Calculated properties

Q: What does vdW-DF-cx give for a neutral Si vacancy in LaAuSi (P63/mmc) (24-atom cell)?
A: The electronic density of states near the Fermi level (within about 0.4 eV) is 0.654 states/eV per atom.

Task: estimate the r2SCAN result for vanadium on the tantalum site (17-fold site) in Ta<sub>5</sub>Si<sub>3</sub>N (P6<sub>3</sub>/mcm, No. 193) (5% V).
Answer: electronic density of states near the Fermi level (within about 0.4 eV) 0.368 states/eV per atom

Q: What does OFR2 give for a neutral vacancy on the zirconium sublattice (VZr) (next to 11 Zr) in YZr<sub>11</sub> (P6/mmm, No. 191) (36-atom cell, Zr-rich) (remark: doubtful: it includes the strain energy of another functional's geometry)?
A: The defect formation energy is 1.33 eV.

Task: estimate the HSE06 result for the (1 1 0) facet of MnP-type zirconium monotelluride (Pnma, No. 62) (6.7 Å film) (remark: doubtful: the cells may differ in a second way, such as a distortion that only some of them made, so their differences needn't come from the stated change).
Answer: electronic density of states near the Fermi level (within about 0.2 eV) 0.469 states/eV per atom